DFT results

At the a collision-limit estimate on PBE0-D3(BJ) level, the gas-phase reaction Ir(MeCp)(chd) → Ir(chd) + MeCp (chd: 1,3-cyclohexadiene) (remark: not checked against measurements) shows a common logarithm of an upper bound on the high-pressure-limit rate constant in s⁻¹ at 200 °C of -35.6, a common logarithm of an upper bound on the high-pressure-limit rate constant in s⁻¹ at 300 °C of -25.7 and a common logarithm of an upper bound on the high-pressure-limit rate constant in s⁻¹ at 400 °C of -18.7.
According to a collision-limit estimate on PBE0-D3(BJ), the gas-phase reaction B(vinyl)3 → B(vinyl)2 + vinyl (remark: not checked against measurements) has a common logarithm of an upper bound on the high-pressure-limit rate constant in s⁻¹ at 200 °C of -27.1, a common logarithm of an upper bound on the high-pressure-limit rate constant in s⁻¹ at 300 °C of -18.8 and a common logarithm of an upper bound on the high-pressure-limit rate constant in s⁻¹ at 400 °C of -13.0.
According to a collision-limit estimate on r2SCAN-D4//PBE0-D3(BJ), the gas-phase reaction [WF5]2 → 2 WF5 (remark: not checked against measurements; a ground state's spin is unsure) has a common logarithm of an upper bound on the high-pressure-limit rate constant in s⁻¹ at 200 °C of 4.7, a common logarithm of an upper bound on the high-pressure-limit rate constant in s⁻¹ at 300 °C of 7.4 and a common logarithm of an upper bound on the high-pressure-limit rate constant in s⁻¹ at 400 °C of 9.2.
According to a collision-limit estimate on r2SCAN-D4//PBE0-D3(BJ), the gas-phase reaction SnFCl3 → SnCl3 + F (remark: not checked against measurements) has a common logarithm of an upper bound on the high-pressure-limit rate constant in s⁻¹ at 200 °C of -31.6, a common logarithm of an upper bound on the high-pressure-limit rate constant in s⁻¹ at 300 °C of -23.1 and a common logarithm of an upper bound on the high-pressure-limit rate constant in s⁻¹ at 400 °C of -17.1.
At the a collision-limit estimate on PBE0-D3(BJ) level, the gas-phase reaction AsH2(NCO) → AsH2 + NCO (remark: not checked against measurements) shows a common logarithm of an upper bound on the high-pressure-limit rate constant in s⁻¹ at 200 °C of -16.4, a common logarithm of an upper bound on the high-pressure-limit rate constant in s⁻¹ at 300 °C of -10.5 and a common logarithm of an upper bound on the high-pressure-limit rate constant in s⁻¹ at 400 °C of -6.3.
At the a collision-limit estimate on ωB97M-V//PBE0-D3(BJ) level, the gas-phase reaction TiCl3(iPr-amd) → TiCl3 + iPr-amd (iPr-amd: N,N'-diisopropylacetamidinato) (remark: not checked against measurements; unsure, as CCSD(T) disagrees) shows a common logarithm of an upper bound on the high-pressure-limit rate constant in s⁻¹ at 200 °C of -15.5, a common logarithm of an upper bound on the high-pressure-limit rate constant in s⁻¹ at 300 °C of -9.3 and a common logarithm of an upper bound on the high-pressure-limit rate constant in s⁻¹ at 400 °C of -4.9.
According to a collision-limit estimate on r2SCAN-D4//PBE0-D3(BJ), the gas-phase reaction CdBr → Cd + Br (remark: not checked against measurements) has a common logarithm of an upper bound on the high-pressure-limit rate constant in s⁻¹ at 200 °C of -4.8, a common logarithm of an upper bound on the high-pressure-limit rate constant in s⁻¹ at 300 °C of -1.6 and a common logarithm of an upper bound on the high-pressure-limit rate constant in s⁻¹ at 400 °C of 0.7.
At the a collision-limit estimate on ωB97M-V//PBE0-D3(BJ) level, the gas-phase reaction Cr(CO)5(N2) → Cr(CO)5 + N2 (remark: not checked against measurements) shows a common logarithm of an upper bound on the high-pressure-limit rate constant in s⁻¹ at 200 °C of 9.0, a common logarithm of an upper bound on the high-pressure-limit rate constant in s⁻¹ at 300 °C of 10.5 and a common logarithm of an upper bound on the high-pressure-limit rate constant in s⁻¹ at 400 °C of 11.6.
At the a collision-limit estimate on r2SCAN-D4//PBE0-D3(BJ) level, the gas-phase reaction Cu(triaz) → Cu + triaz (triaz: 1,3-diisopropyltriazenido) (remark: not checked against measurements) shows a common logarithm of an upper bound on the high-pressure-limit rate constant in s⁻¹ at 200 °C of -10.8, a common logarithm of an upper bound on the high-pressure-limit rate constant in s⁻¹ at 300 °C of -5.9 and a common logarithm of an upper bound on the high-pressure-limit rate constant in s⁻¹ at 400 °C of -2.5.
According to a collision-limit estimate on PBE0-D3(BJ), the gas-phase reaction Ca(iPr-amd)2 → Ca(iPr-amd) + iPr-amd (iPr-amd: N,N'-diisopropylacetamidinato) (remark: not checked against measurements) has a common logarithm of an upper bound on the high-pressure-limit rate constant in s⁻¹ at 200 °C of -25.2, a common logarithm of an upper bound on the high-pressure-limit rate constant in s⁻¹ at 300 °C of -17.2 and a common logarithm of an upper bound on the high-pressure-limit rate constant in s⁻¹ at 400 °C of -11.5.
According to a collision-limit estimate on ωB97M(2)//PBE0-D3(BJ), the gas-phase reaction MnCp(CO)2(NMe3) → MnCp(CO)2 + NMe3 (remark: not checked against measurements; far from the other functionals; a ground state's spin is unsure) has a common logarithm of an upper bound on the high-pressure-limit rate constant in s⁻¹ at 200 °C of -2.1, a common logarithm of an upper bound on the high-pressure-limit rate constant in s⁻¹ at 300 °C of 1.9 and a common logarithm of an upper bound on the high-pressure-limit rate constant in s⁻¹ at 400 °C of 4.6.
According to a collision-limit estimate on CCSD(T)//PBE0-D3(BJ), the gas-phase reaction Pt(Me-amd)2 → Pt(Me-amd) + Me-amd (Me-amd: N,N'-dimethylacetamidinato) (remark: not checked against measurements; the program warned about an electronic state) has a common logarithm of an upper bound on the high-pressure-limit rate constant in s⁻¹ at 200 °C of -32.3, a common logarithm of an upper bound on the high-pressure-limit rate constant in s⁻¹ at 300 °C of -22.9 and a common logarithm of an upper bound on the high-pressure-limit rate constant in s⁻¹ at 400 °C of -16.2.